* half-Heusler ZnLiN: r²SCAN single-axis rms displacement u_rms (Li, 298 K) 0.098 Å, single-axis rms displacement u_rms (Zn, 298 K) 0.077 Å, single-axis rms displacement u_rms (N, 298 K) 0.068 Å
* Sr2Sb2O2Se3 [C2/m], holes: r²SCAN with spin–orbit coupling (remark: The undoped crystal's own electrons and holes change the coefficient by 10 μV/K or more up to 10¹⁸ per cm³ at 900 K, and the second set's often at heavier doping and lower temperature too. Those values hang on the gap, and on giving electrons and holes the same relaxation time. r2SCAN usually makes a gap too narrow. HSE06 gives these bands a gap of 1.12 eV) maximum power factor divided by relaxation time at room temperature 7.3 ×10¹⁰ W/(m K² s), maximum power factor divided by relaxation time at 600 K 25 ×10¹⁰ W/(m K² s), maximum power factor divided by relaxation time at 900 K 45 ×10¹⁰ W/(m K² s)
* hexagonal K₃Ta₃O₁₂B₂ [P6̄2m], at 300 K: r²SCAN frequency ω at which the normalized cumulative κL reaches 50% 80 cm-1, frequency ω at which the normalized cumulative κL reaches 90% 414 cm-1
* Ni2P5O15 [P2/c]: r²SCAN+U vibrational free energy at 50 K 95 meV/atom, vibrational free energy at 100 K 93 meV/atom, vibrational free energy at 200 K 86 meV/atom, vibrational free energy at 298 K 72 meV/atom, vibrational free energy at 600 K 0.0 meV/atom, vibrational free energy at 1000 K -146 meV/atom
* orthorhombic Co₃ZnF₈ [C222]: r²SCAN+U average vibrational frequency of the zinc atoms 191 cm-1, average vibrational frequency of the cobalt atoms 212 cm-1, average vibrational frequency of the fluorine atoms 294 cm-1
* orthorhombic Ba₂GeS₄ [Pnma]: r²SCAN+rVV10 square root of the a-axis mean-square displacement of S at 298 K 0.125 Å, root-mean-square displacement of sulfur atoms along b at 298 K 0.144 Å, u_rms,∥c(S, 298 K) 0.154 Å
* CaFe3O5 [Cmcm], at 600 K: r²SCAN+U heat-carrier mean free path (median) 8.0 nm, v_median of heat-carrying phonons 3.4 km s⁻¹, κ-weighted median phonon relaxation time 2.1 ps
* monoclinic Au₂BaGeSe₂S₂ [C2], hole carriers: HSE06 with spin–orbit coupling Seebeck coefficient at 600 K and a carrier concentration of 1e+18 cm⁻³ 502 uV/K, Seebeck coefficient at 600 K and a carrier concentration of 1e+19 cm⁻³ 306 uV/K, Seebeck coefficient at 600 K and a carrier concentration of 1e+20 cm⁻³ 129 uV/K